| Formula | Functional | Remark | Mo-C distance in the transition state (breaking bond) [Å] | Net Bader charge on the adsorbate in the transition state [e] | Zero-point correction to the forward barrier [eV] |
|---|---|---|---|---|---|
| reaction MoH(Cp)* → MoH* + (Cp)* on Si-terminated Mo5Si3(110) | rev-vdW-DF2 | the saddle has no imaginary mode on a rigid slab | 3.66 | -0.55 | -0.08 |